Computed values

O vacancy near the interface of SiO2 on the (0001) and (000-1) faces of 4H-SiC, 4.0 Å into a-SiO2 from interface 1 (a-SiO2 on Si-face (0001) 4H-SiC), 2 Si neighbors | r2SCAN meta-GGA (remark: one site in one model; one charge is only metastable; a nearby site is lower; a lower state of another sort isn't counted; the same calculation in HSE06 missed its lab check) | thermodynamic charge-state transition energy (+2/+1) measured from the valence band top of 4H-SiC -0.66 eV | thermodynamic charge-state transition energy (+2/0) measured from the valence band top of 4H-SiC -0.62 eV
an O vacancy near the interface of Al2O3 on 4H-SiC(0001), 5.4 Å into the amorphous Al2O3 from interface 1, the Si face, (0001), of 4H-SiC against Al2O3, at a site bonded to 3 Al | HSE06 hybrid DFT (remark: one site in one model; a metastable level; includes a wider rearrangement of the stack; a lower structure may be missing; this method missed its lab check) | thermodynamic charge-state transition energy (+2/+1) measured from the valence band top of 4H-SiC 1.01 eV | +2/+1 ionization level below the CBM of 4H-SiC 2.12 eV | Fermi level above the amorphous Al2O3 VBM at which charge states +2 and +1 have equal formation energy 3.12 eV | E_CBM(a-Al2O3) − ε(+2/+1) 2.32 eV